First-principles data

ScMgB4 in Pmmm, #47, spin-orbit: if heavy
functional: DFT-r2SCAN
line resistivity at 8 nm linewidth and 300 K (square cross-section, r2SCAN with any spin-orbit coupling correction): 21.9 uOhm cm

LiCo3Ni4Si14 in Immm, #71, spin-orbit: if heavy
functional: DFT-r2SCAN
line resistivity at 8 nm linewidth and 300 K (square cross-section, r2SCAN with any spin-orbit coupling correction): 28.3 uOhm cm

Sc5Si6 in Cmmm, #65
functional: DFT-r2SCAN
line resistivity at 8 nm linewidth and 300 K (square cross-section, r2SCAN with any spin-orbit coupling correction): 19.0 uOhm cm
r2SCAN Drude scattering time τ of electrons at 300 K, including any SOC correction: 17.6 fs
ρph(77 K) from Ziman's formula (r2SCAN, with any SOC correction): 2.35 uOhm cm
ħω_p (r2SCAN, incl. any SOC correction): 3.33 eV
d ln ρe-ph/dT at T = 300 K (r2SCAN, SOC-corrected where applicable): 0.404 % per K
resistivity anisotropy ρ_max/ρ_min (r2SCAN, with any spin-orbit correction): 4.33

Y3InN2 in P6_3/mmc, #194
functional: DFT-r2SCAN
line resistivity at 8 nm linewidth and 300 K (square cross-section, r2SCAN with any spin-orbit coupling correction): 35.9 uOhm cm
r2SCAN Drude scattering time τ of electrons at 300 K, including any SOC correction: 9.2 fs
ρph(77 K) from Ziman's formula (r2SCAN, with any SOC correction): 6.90 uOhm cm
ħω_p (r2SCAN, incl. any SOC correction): 3.89 eV
temperature coefficient of the phonon-limited resistivity at 300 K: 0.360 % per K
resistivity anisotropy ρ_max/ρ_min (r2SCAN, with any spin-orbit correction): 16.02

ScZrN2 in R-3m, spin-orbit: if heavy
functional: DFT-r2SCAN
line resistivity at 8 nm linewidth and 300 K (square cross-section, r2SCAN with any spin-orbit coupling correction): 26.1 uOhm cm

NbTcGa2Al8 in P312, #149, spin-orbit: if heavy
functional: DFT-r2SCAN
line resistivity at 8 nm linewidth and 300 K (square cross-section, r2SCAN with any spin-orbit coupling correction): 45.2 uOhm cm

Rh2PdSi in Pnma, #62, spin-orbit: if heavy
functional: DFT-r2SCAN
line resistivity at 8 nm linewidth and 300 K (square cross-section, r2SCAN with any spin-orbit coupling correction): 43.4 uOhm cm

Zr3BeB3N in R3m, spin-orbit: if heavy
functional: DFT-r2SCAN
line resistivity at 8 nm linewidth and 300 K (square cross-section, r2SCAN with any spin-orbit coupling correction): 41.3 uOhm cm

Sc2SiS in I4_1/amd, #141, spin-orbit: if heavy
functional: DFT-r2SCAN
line resistivity at 8 nm linewidth and 300 K (square cross-section, r2SCAN with any spin-orbit coupling correction): 59.5 uOhm cm

ScZr2B4N in R3m, #160, spin-orbit: if heavy
functional: DFT-r2SCAN
line resistivity at 8 nm linewidth and 300 K (square cross-section, r2SCAN with any spin-orbit coupling correction): 40.8 uOhm cm

Y5SiS4 in I4/m, #87, spin-orbit: if heavy
functional: DFT-r2SCAN
line resistivity at 8 nm linewidth and 300 K (square cross-section, r2SCAN with any spin-orbit coupling correction): 31.4 uOhm cm

Sc3Zr2N5 in R-3m, #166, spin-orbit: if heavy
functional: DFT-r2SCAN
line resistivity at 8 nm linewidth and 300 K (square cross-section, r2SCAN with any spin-orbit coupling correction): 27.4 uOhm cm

tetragonal CrB, spin-orbit: if heavy
functional: DFT-r2SCAN
line resistivity at 8 nm linewidth and 300 K (square cross-section, r2SCAN with any spin-orbit coupling correction): 22.6 uOhm cm

L12 Ni3Ge, spin-orbit: if heavy
functional: DFT-r2SCAN
line resistivity at 8 nm linewidth and 300 K (square cross-section, r2SCAN with any spin-orbit coupling correction): 66.5 uOhm cm

Sc4SiSe3 in I4/mmm, #139
functional: DFT-r2SCAN
line resistivity at 8 nm linewidth and 300 K (square cross-section, r2SCAN with any spin-orbit coupling correction): 31.0 uOhm cm
r2SCAN Drude scattering time τ of electrons at 300 K, including any SOC correction: 12.3 fs
ρph(77 K) from Ziman's formula (r2SCAN, with any SOC correction): 2.84 uOhm cm
ħω_p (r2SCAN, incl. any SOC correction): 4.13 eV
d ln ρe-ph/dT at T = 300 K (r2SCAN, SOC-corrected where applicable): 0.378 % per K
resistivity anisotropy ρ_max/ρ_min (r2SCAN, with any spin-orbit correction): 1.87

CoNi2Be3 in P-3m1, #164, spin-orbit: if heavy
functional: DFT-r2SCAN
line resistivity at 8 nm linewidth and 300 K (square cross-section, r2SCAN with any spin-orbit coupling correction): 16.6 uOhm cm